Calculated properties

With PBEsol, we obtain for Pb2HgS3 [I4/mmm] a computed VBM–CBM gap of 0.0 eV.

Calculations on Cu2Ag7 [P-31m] (at 12 GPa) with r²SCAN+D4 yield a computed VBM–CBM gap of 0.0 eV.

With HSE06, we obtain for FeNiCo16 [C2/m] a computed VBM–CBM gap of 0.0 eV.

Calculations on BaMgAg2Au3 [C2] with r²SCAN+SOC yield a computed VBM–CBM gap of 0.0 eV.

Calculations on Nd2FeCoO6 [P4/mmm] (P = 15 GPa) with PBEsol yield a computed VBM–CBM gap of 0.0 eV.

With PBEsol+DMFT, we obtain for BaCrS2O8 [R-3] a computed VBM–CBM gap of 2.7 eV.

With AM05, we obtain for La3B2C2As2 [C2/m] a computed VBM–CBM gap of 0.0 eV.

Calculations on LaCuS2 [P63/mmc] with DD-RSH-CAM yield a computed VBM–CBM gap of 3.9 eV.